ordered ZnSe0.75S0.25 (space group R3m), (11-23) slab | r²SCAN | surface energy σ 0.6 J m⁻²
Cu1 Ni2 Si1 (space group P4/mmm), (110) slab, no spin | r²SCAN | surface energy σ 1.6 J m⁻²